Computed values

With GGA-PBEsol, we obtain for a neutral selenium vacancy defect (site 2 of 2) in Cd4 Mg1 S3 Se2 [P1] (relative to the pure elements, supercell of 30 atoms) an E_form of 2.55 eV.
With MACE-MPA-0+D3(BJ) (machine-learned potential), we obtain for a neutral indium-on-arsenic antisite defect (next to 1 Ca, 3 In and 3 Sr) in As4 Ca1 In2 Sr2 [P-1] (relative to the pure elements, supercell of 36 atoms) an E_form of 1.39 eV.
Calculations on a neutral copper-on-palladium antisite defect (site 3 of 3) in Cu1 Ga6 Pd5 [C2/m] (relative to the pure elements, supercell of 36 atoms) with r2SCAN-L (remark: doubtful: it includes the strain energy of another functional's geometry) yield an E_form of 0.96 eV.
With r2SCAN+rVV10, we obtain for a neutral Al-on-As antisite (next to 4 In) in In4AlAs4Sb [I-4m2] (30-atom cell, from the pure elements) an E_form of 2.61 eV.
Calculations on a neutral strontium vacancy defect in Sb2 Se4 Sr1 [Fdd2] (relative to the pure elements, supercell of 28 atoms) with SevenNet-l3i5 (machine-learned potential) (remark: doubtful) yield an E_form of 3.99 eV.
With GGA-PBEsol, we obtain for a neutral tungsten vacancy defect (site 1 of 2) in C8 Ta5 V1 W2 [Cm] (relative to the pure elements, supercell of 48 atoms) an E_form of 2.42 eV.
With r2SCAN+SOC, we obtain for a neutral N interstitial in Mg4ZrNb3N8 [R-3m] (32-atom cell, from the pure elements) (remark: doubtful: it includes the strain energy of another functional's geometry) an E_form of 3.28 eV.
With OFR2, we obtain for a neutral gallium vacancy defect in Ga1 Mg1 Rh1 [P31m] (relative to the pure elements, supercell of 27 atoms) (remark: doubtful: it includes the strain energy of another functional's geometry) an E_form of 2.02 eV.
With SOGGA, we obtain for a neutral tin vacancy defect (5-fold site) in Cl2 Sn1 [C2/m] (27-site supercell, μ_Cl at the Cl-rich limit) (remark: doubtful: it includes the strain energy of another functional's geometry) an E_form of -1.90 eV.
Calculations on a neutral niobium-on-cobalt antisite defect in Co4 Nb1 Rh1 [F-43m] (relative to the pure elements, supercell of 24 atoms) with HSE (remark: doubtful: it includes the strain energy of another functional's geometry) yield an E_form of 0.49 eV.
With DFT-LDA, we obtain for a neutral Y vacancy (3-fold site) in Y8Ge5S [I-4] (28-atom cell, from the pure elements) (remark: doubtful: it includes the strain energy of another functional's geometry) an E_form of 2.41 eV.
With HSE, we obtain for neutral interstitial lithium in O12 V1 Y6 [R-3] (relative to the pure elements, supercell of 38 atoms) (remark: doubtful: it includes the strain energy of another functional's geometry) an E_form of -3.98 eV.
Calculations on a neutral Rh interstitial in BaRhAl6 [P4/mmm] (32-atom cell, from the pure elements) with HSE (remark: doubtful: it includes the strain energy of another functional's geometry) yield an E_form of -2.08 eV.
Calculations on a neutral Zn-on-Co antisite (site 2 of 3) in Y4Co3Zn [Pmm2] (32-atom cell, from the pure elements) with MACE-MPA-0 (machine-learned potential) (remark: doubtful: it relaxed to a cell whose proportions differ from the given one's by over 8%) yield an E_form of -0.35 eV.
Calculations on a neutral zinc vacancy defect (next to 4 Sc and 4 Zn) in Ag1 Sc1 Zn2 [F-43m] (relative to the pure elements, supercell of 32 atoms) with r2SCAN+SOC (remark: doubtful: it includes the strain energy of another functional's geometry) yield an E_form of 0.86 eV.
With MS-B86bl, we obtain for a neutral indium-on-antimony antisite defect (site 1 of 5) in Al1 As2 In6 Sb5 [Cm] (relative to the pure elements, supercell of 42 atoms) (remark: doubtful: it includes the strain energy of another functional's geometry) an E_form of 1.41 eV.
With vdW-DF2, we obtain for neutral interstitial hydrogen in La2 O6 Pd1 Sc1 [C2/m] (relative to the pure elements, supercell of 30 atoms) (remark: doubtful: it includes the strain energy of another functional's geometry) an E_form of 0.36 eV.
Calculations on a neutral platinum-on-ruthenium antisite defect in Al4 Co1 Pt1 Ru2 [Cmmm] (relative to the pure elements, supercell of 32 atoms) with GGA-PBEsol yield an E_form of -1.01 eV.
Calculations on neutral interstitial gallium in As1 Ga4 P1 Sb2 [Amm2] (relative to the pure elements, supercell of 32 atoms) with PBEsol+D3 (remark: doubtful: it includes the strain energy of another functional's geometry) yield an E_form of 1.61 eV.
With r2SCAN+D3(BJ), we obtain for a neutral Y-on-Mg antisite in Mg3Y3PtSi2 [P-62m] (27-atom cell, from the pure elements) (remark: doubtful: it includes the strain energy of another functional's geometry) an E_form of 0.32 eV.
With HSE, we obtain for neutral interstitial oxygen in Ag2 K2 S4 Ti1 [C222] (relative to the pure elements, supercell of 36 atoms) (remark: doubtful: it includes the strain energy of another functional's geometry) an E_form of -0.56 eV.
Calculations on a neutral palladium vacancy defect in Ba4 Br2 Pd1 Pt1 [P2/m] (relative to the pure elements, supercell of 32 atoms) with r2SCAN+SOC (remark: doubtful: it includes the strain energy of another functional's geometry) yield an E_form of 1.23 eV.
With HSE, we obtain for a neutral Cu interstitial in Pb7S5SeTe [Cm] (42-atom cell, from the pure elements) (remark: doubtful: it includes the strain energy of another functional's geometry) an E_form of 1.00 eV.
Calculations on a neutral nickel vacancy defect (site 1 of 3) in Ni8 Pd1 Pt6 [C2/m] (relative to the pure elements, supercell of 30 atoms) with HSE (remark: doubtful: it includes the strain energy of another functional's geometry) yield an E_form of 1.51 eV.